First-principles data

RPA@r2SCAN gives Ba4TeSe3 (Im-3m) a formation energy from the elements of -2.11 eV/atom.
HSE06 gives the (100) facet of CaLa5Au6 intermetallic (Immm) (t_film = 7.9 Å) a theoretical band gap Eg of 0.00 eV.
PBEsol gives Ni6V6O19Cl2 (P1) (middle pair) (remark: doubtful: the cells may differ in a second way, such as a distortion that only some of them made, so their differences needn't come from the stated change) an E_int of the pair (< 0 for attraction) of -0.365 eV.
r2SCAN+D3(BJ) predicts that AlGa3InP3As2 (C222) has a theoretical band gap Eg of 1.58 eV.
r²SCAN predicts that the (001) surface of ferberite (FeWO4) (P2/c) (9.8 Å film) has a surface energy per unit area of 1.05 J/m^2.
HISS+SOC gives the (001) surface of In2HfCl2Br4 (C2/m) (6.0 Å film) a theoretical direct gap Eg,dir of 4.383 eV.
HSE06 gives a neutral Cd vacancy (site 1 of 4) in Cd4Zn3S4Se3 (R3m) (42-atom cell, from the pure elements) (remark: doubtful: it includes the strain energy of another functional's geometry) a ΔEf of 4.58 eV.
r²SCAN predicts that double perovskite MoFeCa2O6 (010) (t_film = 11.0 Å) has a net magnetization of 0.40 μ_B/atom.
optB86b-vdW gives Ti substituting for V in VS (P-6m2) (1 in 18) (remark: doubtful: it includes the strain energy of another functional's geometry) a ΔE_sub of -1.08 eV.
r²SCAN predicts that In substituting for Hg (site 3 of 3) in BeHg3S4 (P1) (1 in 12) has a lattice parameter along the a axis of 3.947 Å, a unit-cell parameter b of 6.954 Å, a c lattice constant of 6.997 Å, a mean dopant-site bond length (CN = 4) of 2.479 Å and an atomic volume change ΔΩ/Ω0 of 0.936 %.
HISS predicts that Cu_Mg in Mg2Sc3Hf intermetallic (P4/mmm) (sublattice concentration 1/8) has a mean density of states in a window of roughly ±0.4 eV centred on EF of 0.639 states/eV per atom.
WC predicts that O substituting for N in MoN (P63/mmc) (25% O) has a mean density of states in a window of roughly ±0.4 eV centred on EF of 0.594 states/eV per atom.
PBEsol gives F_N (next to 2 Hf and 4 Ti) in Ti7HfC2N2 (Pmm2) (sublattice concentration 1/6) a ΔE_sub of 1.04 eV.
r²SCAN predicts that the (11-20) facet of Ta7Mo intermetallic (R-3m) (t_film = 6.9 Å) has a vacuum work function of 4.82 eV.
HSEsol gives the (100) facet of AgCu2Al intermetallic (Pmmn) (t_film = 4.3 Å) (remark: doubtful: it includes the strain energy of another functional's geometry) a surface energy per unit area of 1.28 J/m^2.
rVV10 predicts that a two-dimensional crystal of hafnium platinum selenide Hf3Pt2Se10 (C2/m) (1L) has a theoretical band gap Eg of 0.66 eV.
LDA predicts that a neutral Ga vacancy (site 2 of 4) in In4Ga4Se7Te (P1) (32-atom cell, from the pure elements) (remark: doubtful: it includes the strain energy of another functional's geometry) has a ΔEf of 2.23 eV.
HSE06 gives neutral Ge_Te (next to 2 Ag, 1 Ge and 3 Sn) in Sn3Ag2GeTe6 (P-1) (36-atom supercell, referenced to the pure elements) (remark: doubtful: it includes the strain energy of another functional's geometry) a ΔEf of 1.51 eV.
r²SCAN predicts that Cl substituting for S (site 10 of 10) in Ta3S5 (P1) (10% Cl) has a net spin magnetization integrated over the cell of 1.023 μB and a largest local magnetic moment (spin contribution) of 0.585 μB.
r2SCAN+rVV10 predicts that Se_Br (site 1 of 3) in molybdenum bromide MoBr4 (C2/m) (sublattice concentration 1/24) has a theoretical HOMO-LUMO gap of 0.000 eV.
r²SCAN predicts that the (110) surface of Heusler MnRu2Ga (Fm-3m) (8.4 Å film) (remark: not the ground state; doubtful) has a vacuum work function of 4.55 eV.
r²SCAN predicts that the (010) facet of WRh5 intermetallic (Amm2) (t_film = 8.2 Å) has a vacuum work function of 4.45 eV.
PBEsol gives a neutral Zr vacancy (site 1 of 2) in Hf3Zr2N5 (Cm) (30-atom cell) a mean density of states in a window of roughly ±0.4 eV centred on EF of 0.314 states/eV per atom.
r2SCAN+D3(BJ)-ATM gives the (110) surface of CsCl-type CaPd (Pm-3m) (7.4 Å film) a vacuum work function of 3.19 eV.
HSE06 gives Zn2MgSSe2 (100) (Imm2) (t_film = 9.9 Å) a theoretical direct gap Eg,dir of 3.173 eV.
SevenNet-l3i5 (machine-learned potential) predicts that neutral V_Zn (site 2 of 3) in 6H-ZnS (P63mc) (Zn-rich limit, 36-atom supercell) has a ΔEf of 3.87 eV.
r²SCAN gives Ga4InAsSb4 (100) (Imm2) (t_film = 8.7 Å) a surface energy per unit area of 0.55 J/m^2.
r²SCAN gives BaSiSe3 (001) (C2/m) (t_film = 21.3 Å) an ionisation energy of 5.12 eV.
PET-OMat-S (machine-learned potential) gives IrNiPd4 intermetallic (Amm2) a volume per atom of 14.5 A^3/atom.
PBEsol gives Zn_W in β-WP2 (sublattice concentration 1/12) a mean density of states in a window of roughly ±0.4 eV centred on EF of 0.223 states/eV per atom.
HISS predicts that a (110) surface slab of LaPt intermetallic (roughly 13 angstroms thick) has a vacuum work function of 3.17 eV.
PBEsol predicts that Ag3AsS4 (100) (Pmn21) (t_film = 7.7 Å) has a theoretical direct gap Eg,dir of 1.379 eV.